Simulation summary

[r2SCAN+rVV10] amorphous As32Te42Se26 (remark: a learned potential made the glass; this method failed its lab check; its conductivities tend to be low): 600 K thermal conductivity by the Allen-Feldman (AF) method = 0.132 W/(m K)
[r2SCAN+rVV10] silver-tellurium glass (21 at.% Ag and 79 at.% Te) (remark: a learned potential made the glass; this method failed its lab check; its conductivities tend to be low): 600 K thermal conductivity by the Allen-Feldman (AF) method = 0.178 W/(m K)
[r2SCAN+rVV10] amorphous Si62Sr32Al6 oxide (remark: a learned potential made the glass; this method failed its lab check; its conductivities tend to be low): 600 K thermal conductivity by the Allen-Feldman (AF) method = 0.775 W/(m K)
[r2SCAN+rVV10] Al37.3La3.5Y2.6O39.6N17 glass (remark: a learned potential made the glass; this method failed its lab check; its conductivities tend to be low): 100 K thermal conductivity by the Allen-Feldman (AF) method = 0.438 W/(m K), 150 K thermal conductivity by the Allen-Feldman (AF) method = 0.694 W/(m K), 200 K thermal conductivity by the Allen-Feldman (AF) method = 0.889 W/(m K), 250 K thermal conductivity by the Allen-Feldman (AF) method = 1.03 W/(m K), 400 K thermal conductivity by the Allen-Feldman (AF) method = 1.28 W/(m K), 500 K thermal conductivity by the Allen-Feldman (AF) method = 1.35 W/(m K)
[r2SCAN+rVV10] Hf16.4W8.9Ba7.6O67.1 glass (remark: a learned potential made the glass; this method failed its lab check; its conductivities tend to be low): 100 K thermal conductivity by the Allen-Feldman (AF) method = 0.300 W/(m K), 150 K thermal conductivity by the Allen-Feldman (AF) method = 0.380 W/(m K), 200 K thermal conductivity by the Allen-Feldman (AF) method = 0.439 W/(m K), 250 K thermal conductivity by the Allen-Feldman (AF) method = 0.483 W/(m K), 400 K thermal conductivity by the Allen-Feldman (AF) method = 0.556 W/(m K), 500 K thermal conductivity by the Allen-Feldman (AF) method = 0.580 W/(m K)
[r2SCAN+rVV10] Al24.3Si14.2O54.7N6.8 glass (remark: a learned potential made the glass; this method failed its lab check; its conductivities tend to be low): 600 K thermal conductivity by the Allen-Feldman (AF) method = 1.54 W/(m K)
[r2SCAN+rVV10] amorphous Si87Ca13 oxide (remark: a learned potential made the glass; this method failed its lab check; its conductivities tend to be low): 600 K thermal conductivity by the Allen-Feldman (AF) method = 1.07 W/(m K)
[r2SCAN+rVV10] gallium-arsenic-selenium glass (12 at.% Ga, 33 at.% As and 55 at.% Se) (remark: a learned potential made the glass; this method failed its lab check; its conductivities tend to be low): 100 K thermal conductivity by the Allen-Feldman (AF) method = 0.145 W/(m K), 150 K thermal conductivity by the Allen-Feldman (AF) method = 0.155 W/(m K), 200 K thermal conductivity by the Allen-Feldman (AF) method = 0.160 W/(m K), 250 K thermal conductivity by the Allen-Feldman (AF) method = 0.162 W/(m K), 400 K thermal conductivity by the Allen-Feldman (AF) method = 0.165 W/(m K), 500 K thermal conductivity by the Allen-Feldman (AF) method = 0.165 W/(m K)
[r2SCAN+rVV10] amorphous C66H26Si8 at 2.274 g/cm³ (remark: a learned potential made the glass; this method failed its lab check; its conductivities tend to be low): 600 K thermal conductivity by the Allen-Feldman (AF) method = 1.58 W/(m K)
[r2SCAN+rVV10] amorphous Si93Zr7 oxynitride with 62% N (remark: a learned potential made the glass; this method failed its lab check; its conductivities tend to be low): 100 K thermal conductivity by the Allen-Feldman (AF) method = 0.437 W/(m K), 150 K thermal conductivity by the Allen-Feldman (AF) method = 0.690 W/(m K), 200 K thermal conductivity by the Allen-Feldman (AF) method = 0.885 W/(m K), 250 K thermal conductivity by the Allen-Feldman (AF) method = 1.03 W/(m K), 400 K thermal conductivity by the Allen-Feldman (AF) method = 1.30 W/(m K), 500 K thermal conductivity by the Allen-Feldman (AF) method = 1.39 W/(m K)
[r2SCAN+rVV10] Si24.8Mg12.8O62.4 glass (remark: a learned potential made the glass; this method failed its lab check; its conductivities tend to be low): 600 K thermal conductivity by the Allen-Feldman (AF) method = 1.18 W/(m K)
[r2SCAN+rVV10] Sn20.8Ge8.5In4.8O65.9 glass (remark: a learned potential made the glass; this method failed its lab check; its conductivities tend to be low): 100 K thermal conductivity by the Allen-Feldman (AF) method = 0.431 W/(m K), 150 K thermal conductivity by the Allen-Feldman (AF) method = 0.575 W/(m K), 200 K thermal conductivity by the Allen-Feldman (AF) method = 0.674 W/(m K), 250 K thermal conductivity by the Allen-Feldman (AF) method = 0.743 W/(m K), 400 K thermal conductivity by the Allen-Feldman (AF) method = 0.852 W/(m K), 500 K thermal conductivity by the Allen-Feldman (AF) method = 0.885 W/(m K)
[r2SCAN+rVV10] Si25.6Zn8.8Al2.2O63.4 glass (remark: a learned potential made the glass; this method failed its lab check; its conductivities tend to be low): 600 K thermal conductivity by the Allen-Feldman (AF) method = 0.939 W/(m K)
[r2SCAN+rVV10] amorphous Hf61Ba39 oxide (remark: a learned potential made the glass; this method failed its lab check; its conductivities tend to be low): 100 K thermal conductivity by the Allen-Feldman (AF) method = 0.333 W/(m K), 150 K thermal conductivity by the Allen-Feldman (AF) method = 0.426 W/(m K), 200 K thermal conductivity by the Allen-Feldman (AF) method = 0.493 W/(m K), 250 K thermal conductivity by the Allen-Feldman (AF) method = 0.541 W/(m K), 400 K thermal conductivity by the Allen-Feldman (AF) method = 0.615 W/(m K), 500 K thermal conductivity by the Allen-Feldman (AF) method = 0.637 W/(m K)
[r2SCAN+rVV10] Ta25.3Te3.8O70.9 glass (remark: a learned potential made the glass; this method failed its lab check; its conductivities tend to be low): 100 K thermal conductivity by the Allen-Feldman (AF) method = 0.339 W/(m K), 150 K thermal conductivity by the Allen-Feldman (AF) method = 0.448 W/(m K), 200 K thermal conductivity by the Allen-Feldman (AF) method = 0.524 W/(m K), 250 K thermal conductivity by the Allen-Feldman (AF) method = 0.579 W/(m K), 400 K thermal conductivity by the Allen-Feldman (AF) method = 0.674 W/(m K), 500 K thermal conductivity by the Allen-Feldman (AF) method = 0.706 W/(m K)
[r2SCAN+rVV10] ZTO glass (Zn:Sn = 51:49) (remark: a learned potential made the glass; this method failed its lab check; its conductivities tend to be low): 100 K thermal conductivity by the Allen-Feldman (AF) method = 0.463 W/(m K), 150 K thermal conductivity by the Allen-Feldman (AF) method = 0.610 W/(m K), 200 K thermal conductivity by the Allen-Feldman (AF) method = 0.709 W/(m K), 250 K thermal conductivity by the Allen-Feldman (AF) method = 0.777 W/(m K), 400 K thermal conductivity by the Allen-Feldman (AF) method = 0.882 W/(m K), 500 K thermal conductivity by the Allen-Feldman (AF) method = 0.913 W/(m K)